Simulation summary

A Ta atom (bonded to 5 F, and to 2 Ru and Al of the surface) of intact adsorbed TaF5 on bare RuAl(110) (coverage 1.00 per nm²) was studied in PBEsol ΔSCF on r2SCAN+rVV10 geometries (remark: its lab check passed, but had no case like this; its calibration, in a metal, may not carry over; less sure for a transition metal in a compound), where its Ta 4f7/2 binding energy (referenced to the Fermi level, calibrated to one measured line) equals 25.05 eV.
Within HSE, the Si_Ga–O_i pair in β-Ga2O3 (energetically preferred configuration in each charge state) (remark: not checked against measurements) is found to have an ε(+1/-1) − E_VBM at ΔV/V = -1.5% (hydrostatic) of 2.835 eV, an ε(+1/-1) − E_VBM at ΔV/V = +1.5% (hydrostatic) of 2.849 eV, a defect level E(+1/-1) − E_v, (001) biaxial strain of +2% of 2.619 eV, a defect level E(+1/-1) − E_v, uniaxially stressed along [100] to -1% strain of 2.842 eV and a defect level E(+1/-1) − E_v, uniaxially stressed along [100] to +1% strain of 2.844 eV.
The reaction Al(CH3)3(g) → Al(CH3)2* + CH3* (dissociative adsorption) at the two atoms of one dimer (bare Si and bare Si) on otherwise H-terminated Si(001)-(2×1) (2.36 nm² surface cell) was studied in HSE06-D3(BJ)//r2SCAN+rVV10 (remark: its k-points omit Γ, so the gap may be too wide), where its computed thin-slab band gap including surface states before the reaction equals 1.56 eV, its E_HOMO − E_vac of the slab before the reaction step equals -5.34 eV, its lowest unoccupied eigenvalue of the slab prior to the step (E_vac = 0) equals -3.78 eV and its computed HOMO–LUMO gap of the thin slab with adsorbed reaction products (including surface states) equals 2.40 eV.
gaseous SCl3 (name: sulfur trichloride) was studied in CCSD(T)//ωB97X-D3(BJ), where its AIE equals 7.92 eV and its adiabatic electron affinity E_ea equals 3.95 eV.
H added to a threefold-coordinated C atom (bonded to three Si) near the interface of SiO2 with the polar surfaces of 4H-SiC (1.0 Å inside 4H-SiC from interface 2, SiO2/4H-SiC on the (000-1) C face) was studied in r²SCAN (remark: one site in one model; shallow levels aren't counted; a lower structure may be missing), where its energetically favored charge state across the whole 4H-SiC bandgap equals 0.00 e.
the Σ25 (430)[001] symmetric tilt grain boundary in bcc W was studied in r²SCAN (remark: this method missed its lab check), where its specific grain boundary energy equals 2.173 J/m2 and its excess volume per unit area equals 0.19 Å.
gas-phase CrF2 fragmenting into CrF and atomic fluorine was studied in ωB97M-V//ωB97X-D3(BJ) (remark: not checked against measurements), where its D_0 equals 5.13 eV.
Within r²SCAN, an O atom (bonded to 2 In and 1 Zn; to 3 In and 1 Zn without the defect; 3.14 Å from the defect) at an O vacancy (charge 0; the missing O was bonded to 3 In and 1 Zn; nearest metals Zn at 1.8 Å, In at 1.9 Å, In at 2.1 Å, In at 2.2 Å and In at 3.6 Å) in amorphous In-Ga-Zn-O (In:Ga:Zn = 2:1:1) (remark: not checked against measurements; a learned potential made the glass; includes a lasting rearrangement of the glass; with the core hole its sign may differ) is found to have an initial-state oxygen 1s core-electron binding energy minus its mean value in the film without defects of -0.22 eV and an initial-state O 1s core-level binding energy shift relative to the same atom in the defect-free structure of -0.16 eV.
the gas-phase ion-pair formation e⁻ + HfCpF3 → HfCpF2⁺ + F⁻ + e⁻ was studied in ωB97M-V//ωB97X-D3(BJ) (remark: not checked against measurements), where its 0 K thermochemical limit for the reaction equals 10.11 eV.
Within r²SCAN, a free-standing 0.48 nm diameter [0001] nanowire of MoP (P-6m2) (4 atoms per repeat, as Mo2P2) (remark: partly reconstructed from the ideal cut) is found to have an average bond length change upon relaxation from the ideal cut of 2.5 % and a maximum transverse internuclear separation d_max in the wire of 3.3 Å.
Within transition-state theory on r2SCAN+rVV10, the reaction O-H* + Ru(EtCp)(dmpd) → O-Ru(dmpd)* + EtCpH (Ru(EtCp)(dmpd) = (2,4-dimethylpentadienyl)(ethylcyclopentadienyl)ruthenium) on amorphous Al2O3 with 7.2 OH per nm² (1.11 nm² cell, gas at 10 Pa) (remark: this method missed its lab check on sticking probabilities; crowded by its periodic images; one patch of a glass that a learned potential made; the slab has a lower form; with estimated vibrations) is found to have a log10(net TOF / s⁻¹) at 150 °C, without competing reactions of -17.9, a log10(net TOF / s⁻¹) at 250 °C, without competing reactions of -14.4, a log10(net TOF / s⁻¹) at 350 °C, without competing reactions of -12.1 and a log10(net TOF / s⁻¹) at 450 °C, without competing reactions of -10.4.
An O atom (bonded to 4 In; 2.84 Å from the defect) at an O vacancy holding two H (charge 0; as two H on metals; the missing O was bonded to 1 In and 2 Ga; nearest metals Ga at 1.8 Å, In at 2.1 Å, Ga at 2.9 Å, Ga at 3.0 Å and Ga at 3.3 Å) in amorphous In-Ga-O with In:Ga = 1:1 was studied in HSE06 on r2SCAN geometries (remark: such values missed their lab check; a learned potential made the glass; includes a lasting rearrangement of the glass), where its ¹⁷O quadrupolar coupling constant C_Q equals 1.96 MHz.
The reaction Mo(MeCp)(CO)2(NO) → Mo(MeCp)(CO)2(NO)* (between the inhibitors; Mo(MeCp)(CO)2(NO) = dicarbonyl(methylcyclopentadienyl)(nitrosyl)molybdenum) at a full inhibitor layer of butanethiol (bound by BuSH → C4H9S* + ½ H2; 5.9 per nm²), less one molecule per cell, on bare Mo(110) (1.54 nm² cell) was studied in r2SCAN+rVV10 (remark: not checked against measurements; other bonds change too; the inhibitors move aside, over an unknown barrier), where its reaction energy to the adsorbed products, relative to the separated reactants equals -2.01 eV.
An O atom (bonded to 2 In, 1 Ga and 1 Zn at 1.84 to 2.44 Å) in amorphous In-Ga-Zn-O (In:Ga:Zn = 2:2:1) (sample 8, generated by quenching, no defect introduced) was studied in r2SCAN with semicore states (remark: such values missed their lab check; a learned potential made the glass; the sign means little, as η is near 1), where its ¹⁷O quadrupolar coupling constant C_Q equals -3.12 MHz.
Within rev-vdW-DF2//r2SCAN+rVV10, the reaction Al* + F* + Hacac(g) → Al(acac)* + HF(g) at a top Al atom (originally bonded to 5 F) on α-AlF3(01-12), five-coordinated site (surface unit cell of 1.92 nm²) (remark: not checked against measurements) is found to have a ligand uptake energy (negative = exothermic) of -1.02 eV.
a substitutional nitrogen impurity (N_O) in amorphous In-Ga-Zn-O of composition In:Ga:Zn = 4:2:3 (site average) was studied in DD-PBE0 (remark: a learned potential made the glass; not checked against measurements, and a related check on crystals missed; a single hole may be bound too weakly), where its effective correlation energy U_eff equals 0.06 eV.
Within HSE06 on r2SCAN geometries, cubic In2O3 (Ia-3) doped with 1.9×10²¹ cm⁻³ Ga (6.25% of the In sites) (neutral dopant in a periodic supercell, site coordinated by 6 O, undoped r2SCAN lattice parameters, site symmetry -3, without SOC) (remark: not checked against measurements; another form is close in energy, and other methods may prefer it) is found to have a ratio of doped to pristine conduction band velocity where E_F would lie with one electron per dopant, corrected for the array's zone folding of 0.99, a Bloch spectral weight of the unfolded CB where E_F would lie if each dopant donated one electron of 99 %, a contribution of gallium orbitals to the conduction band at the hypothetical Fermi surface for one electron per dopant of 2.3 % and a projected weight of the undoped conduction band on the atom to be replaced, at the level one electron per dopant would reach of 3.4 %.
Li on In's site in bixbyite In2O3 (Ia-3) (on the In site with 6 O neighbours at a mean 2.19 Å, net spin 1 μB at charge -1 and 0 μB at charge -2) was studied in HISS (remark: one charge is never the lowest (negative U); such barriers missed their lab check, and real ones can be far lower), where its classical electron-capture energy barrier from the crossing of the configuration-coordinate curves, initial charge -1 equals 0.02 eV and its E_b (Marcus), electron capture, q = -1 equals 0.02 eV.
thermal atomic layer deposition of Ru on Ru(0001) using RuCl4, NH3 and H2, pulsed in that order (doses: 10 Pa for 2 s then 100 Pa for 10 s then 100 Pa for 10 s, with 5 s purges) was studied in a mean-field microkinetic model on optB88-vdW//rev-vdW-DF2 (worse than guessing on published processes) (remark: this model missed its lab check; unlimited, CVD-like growth from an endless supply of gas), where its net Ru gain per ALD cycle at a substrate temperature of 300 °C equals 2.2 atoms/nm² and its net Ru gain per ALD cycle at a substrate temperature of 400 °C equals 23 atoms/nm².
Mg and Ta co-doped wurtzite AlN (25% and 12.5% of cation sites, respectively) ((0001) thin film under +3% biaxial strain, one quasirandom Al30Mg12Ta6N48 supercell) was studied in GGA-PBEsol (remark: not checked against measurements), where its open-circuit longitudinal sound velocity along the c axis equals 6.94 km/s.
Within HSE06 at r2SCAN's lattice, the B_C–F_i pair in 4H-SiC (4H polytype, charge 0, Cs symmetry, local vibrational mode: the 2nd highest of 2, in a phonon gap) (remark: its lab check passed, but had no case like this) is found to have a wave number within the harmonic approximation of 691 cm^-1.
Within ωB97M-V//ωB97X-D3(BJ), gaseous Ru(PH3) (name: (phosphine)ruthenium) (remark: not checked against measurements; a species has a lower, rearranged form; a ground state's spin is unsure; spin-contaminated) is found to have an adiabatic electron affinity E_ea of 0.39 eV.
Within r²SCAN, the B_Si–V_O pair in quartz (SiO2) (P3221, No. 154) (charge 0, C1 symmetry, local vibrational mode: the 3rd highest of 4, in a phonon gap) is found to have a KE(O)/KE(mode) for O at 1.37 Å from defect B (higher ratio of 2 such atoms) of 0.26, a fraction of the mode's kinetic energy on a nearby Si atom (larger contribution of 2 such atoms) of 0.23, a kinetic energy distribution (KED) fraction for the B atom in the defect of 0.17, a fractional contribution to the kinetic energy of the mode from one oxygen atom located 1.36 Å from the defect boron of 0.10, a squared amplitude of the normalized mass-weighted eigenvector on a nearby Si atom (smaller value of 2 such atoms) of 0.10 and a kinetic energy distribution (KED) fraction for the more weakly contributing of 2 O atoms located 1.37 Å from the defect B of 0.06.
the gas-phase reaction Hf(NMe2)2(OiPr)2 → Hf(NMe2)(OiPr)2 + NMe2 was studied in PBE0-D3(BJ), where its initial-state Hf-N bond length for the ligand that is lost equals 2.037 Å, its total Wiberg-Mayer bond order to the dissociating ligand equals 0.92, its relaxed bond force constant k_relaxed for the bond that dissociates equals 304 N/m, its Bader fragment charge of the leaving ligand before dissociation equals -0.61 e and its bond snapping energy (electronic, unrelaxed fragments) equals 399 kJ mol⁻¹.
Within r²SCAN, the Al_Zr–H_i pair in monoclinic ZrO2 (charge 0, C1 symmetry, atom: the defect's Al, with 6 O and 1 H as neighbours) is found to have an on-site IFC along the stiffest principal axis (rest of the lattice fixed) of 17.7 eV/Å², a middle eigenvalue of the on-site force-constant matrix with all other atoms held fixed of 12.5 eV/Å² and an on-site IFC (softest axis, other atoms fixed) of 12.0 eV/Å².
Within HSE06 on r2SCAN geometries, an O atom (bonded to 1 In and 2 Ga; 2.92 Å from the defect) at an O vacancy holding one H (charge +1; as H on metal; the missing O was bonded to 2 In and 2 Ga; nearest metals Ga at 1.8 Å, In at 2.1 Å, Ga at 2.3 Å, In at 2.5 Å and In at 3.6 Å) in amorphous InGaZnO4 (cooled at 270 K/ps) (remark: such values missed their lab check; a learned potential made the glass) is found to have a ¹⁷O quadrupolar coupling constant C_Q of 5.31 MHz.
PdAl2 (Fm-3m, No. 225) was studied in TASK (remark: not checked against measurements), where its G/A (ballistic) across (001) equals 0.953 ×10¹⁵ S/m², its G/A (ballistic) across (110) equals 0.921 ×10¹⁵ S/m², its G/A (ballistic) across (111) equals 0.967 ×10¹⁵ S/m² and its mean ballistic G/A, averaged over all planes equals 0.947 ×10¹⁵ S/m².
Within r2SCAN-D4/SMD//B3LYP-D4 with 12 explicit outer waters, the formation of [NbOF4(H2O)]⁻ and H2O from [NbOF3(OH)(H2O)]⁻ and HF in aqueous media (remark: not checked against measurements, and ωB97M-V/SMD's mean absolute error on binding constants is 1.8 log units) is found to have a decadic logarithm of K_eq at 25 °C of 5.3.
the reaction H2* → 2 H* on Ni/Si-terminated NiSi(111) precovered with 5.2 H per nm² (1.16 nm² surface supercell) was studied in harmonic transition-state theory on r2SCAN+rVV10//rev-vdW-DF2 (remark: the same calculation in rev-vdW-DF2 missed its lab check on clean surfaces' barriers; the layer rearranges into a higher form than its reference, and a lower one may exist; the search may have missed a lower arrangement of the layer), where its base-10 logarithm of the forward reaction rate constant in s⁻¹ at 200 °C equals 8.1, its base-10 logarithm of the forward reaction rate constant in s⁻¹ at 300 °C equals 9.1, its base-10 logarithm of the forward reaction rate constant in s⁻¹ at 400 °C equals 9.7, its log10 of the reverse rate constant in s⁻¹ at 300 °C, per site at unit coverages equals 9.7 and its log₁₀ of the reaction probability per gas-surface collision at 300 °C, without blocking by the layer equals -4.7.
Within r2SCAN-D4/SMD//B3LYP-D4, the aqueous cleavage of the Si-Br bond of Si(SiH3)3-Br (a cluster model of silicon after a halogen's etch) by HF (1 further explicit water, etchant at 1 mol/L, associative path) (remark: this method missed its lab check; the change with temperature is unreliable; rough, as its top isn't a saddle) is found to have a log10 of the reaction rate per bond in 1/s from the Eyring equation at 80 °C with 1 M etchant of -1.2.
Within CCSD(T)//ωB97X-D3(BJ), the gas-phase protolysis SiH3N(CH3)2 + HCOOH → SiH2(N(CH3)2)(OCHO) + H2 (remark: the same calculation in ωB97M-V missed its lab check on activation energies) is found to have a ΔH‡(298 K) relative to separated reactants on the singlet surface of 89.9 kJ mol⁻¹.
Within HISS, interstitial H near the interface of Al2O3 on Si(001) (0.2 Å into the Si from interface 2, the lower (001) face of Si against Al2O3, bonded to 1 O at charge +1, bonded to 1 Si at charge -1) (remark: one site in one model; the same calculation in HSE06 missed its lab check) is found to have a trap energy E_T − E_V for the +1/-1 transition, referenced to the Si valence band of 0.84 eV.